Task: estimate the DFT (PBEsol) result for Ta₃SiGe₄ in P4̄3m.
Answer: DOS within ~0.2 eV of EF 0.670 states/eV per atom

Task: estimate the SevenNet-l3i5 (machine-learned potential) result for Re₇Mo₃ in P3m1 (remark: without LO-TO splitting).
Answer: highest phonon wavenumber at q = 0 (without LO–TO splitting) 211 cm-1

Task: estimate the DFT (PBEsol) result for ZnB₄Sn in Pmmm.
Answer: lattice constant a 3.092 Å, unit-cell parameter b 3.769 Å, c lattice constant 5.364 Å, ρ 6.039 g/cm^3, average nearest-neighbor distance 2.036 Å and shortest Sn–neighbor distance in the first coordination shell 2.608 Å

Task: estimate the DFT (PBEsol) result for Ag₆PAs in P4/mmm.
Answer: V/N 16.6 Å^3/atom

Task: estimate the r2SCAN meta-GGA result for Bi₂Ba₄PN in Amm2 (remark: doubtful).
Answer: DOS within ~0.2 eV of EF 0.425 states/eV per atom

Q: What does HSE06@PBE give for Cs2Tl2I3Cl3 in R3m?
A: The calculated band gap is 1.07 eV.

Task: estimate the DFT (PBEsol) result for Ti₃HfC₃N in R3m (biaxial ε∥ = -1%, (0001) plane).
Answer: DOS within ~0.2 eV of EF 0.181 states/eV per atom, strain energy per atom 4.014 meV/atom and average in-plane normal stress (+ tensile, − compressive) -6.155 GPa

Q: What does DFT (PBE) give for tetragonal TlInTe2 in I4/mcm?
A: The hole effective mass (harmonic mean over directions) is 0.439 m_0.

Task: estimate the PET-OMAD-S (machine-learned potential) result for AlScYN₃ in C2/m.
Answer: V/N 11.5 Å^3/atom

Q: What does PBE+D3(BJ) give for AlCuI₃Br in Cm?
A: The distance from copper to the furthest atom in its first coordination sphere is 2.840 Å.

Q: What does DFT (PBE) give for CuAu-I ordered GaInAs₂?
A: The bulk modulus B is 54 GPa.

Task: estimate the DFT (PBE) result for trigonal Te in P3₁21 (biaxial ε∥ = -1.5%, (101̄0) plane).
Answer: calculated min. direct gap 0.298 eV
In experiments on unstrained Te (P3121), the band gap is 0.34 eV (300 K).

Task: estimate the DFT (PBEsol) result for GeSi₅C₅Sn in R3 (biaxial ε∥ = -1%, (0001) plane).
Answer: hole effective mass (harmonic mean over directions) 0.605 m_0, strain energy per atom 3.645 meV/atom and average in-plane normal stress (+ tensile, − compressive) -4.622 GPa

Q: What does DFT (PBE) give for GeSiO₄ in Cmmm (2 GPa)?
A: The static εr is 13.0.

Task: estimate the DFT (PBEsol) result for ZrRuN2 in R-3m.
Answer: lowest zone-center optical phonon frequency (negative if imaginary) 131.3 cm-1

Task: estimate the MACE-MPA-0 (machine-learned potential) result for Zn₃Mg₂O₅ in R3m.
Answer: ΔHf -2.04 eV per atom